First-principles data

1T-TiSe2, (0001) biaxial strain, ε_∥ = +3%, ε_⊥ = 0 / LDA / softest optical mode frequency at q = 0 (negative if unstable) 140.8 cm^-1
hcp Li (P63/mmc), +2.4% biaxial strain in the (11-20) plane / PBEsol / softest optical mode frequency at q = 0 (negative if unstable) 104.2 cm^-1
SrHgAsBr (Pmm2, no. 25) / PBEsol / softest optical mode frequency at q = 0 (negative if unstable) 42.24 cm^-1
Al5P3As2 (I-4m2, no. 119) / LDA / softest optical mode frequency at q = 0 (negative if unstable) 79.04 cm^-1
ScInSi2O7 (C2, no. 5) / SevenNet-0 (machine-learned potential) / softest optical mode frequency at q = 0 (negative if unstable) 119.4 cm^-1
PbFCl-type CaHBr, +1% (001) biaxial strain / PBE+D3(BJ) / softest optical mode frequency at q = 0 (negative if unstable) 87.51 cm^-1
intermetallic MoMnHgAl9 (P-6m2, no. 187) / MACE-MPA-0 (machine-learned potential) / softest optical mode frequency at q = 0 (negative if unstable) -45.12 cm^-1
Ge2Si3C3Sn2 (R3m, no. 160) / MACE-MPA-0 (machine-learned potential) / softest optical mode frequency at q = 0 (negative if unstable) 44.53 cm^-1
CdN2 (I4/mmm) / LDA / softest optical mode frequency at q = 0 (negative if unstable) -189.4 cm^-1
SrCaPI (P4/mmm, no. 123) / PET-MAD-S 1.6 (machine-learned potential) / softest optical mode frequency at q = 0 (negative if unstable) -73.16 cm^-1
NaTi2CAs (P4mm, no. 99) / PBEsol / softest optical mode frequency at q = 0 (negative if unstable) 117.0 cm^-1
cesium gold fluoride (CsAuF2) (R-3m, no. 166) / PET-MAD-S 1.6 (machine-learned potential) / softest optical mode frequency at q = 0 (negative if unstable) -139.7 cm^-1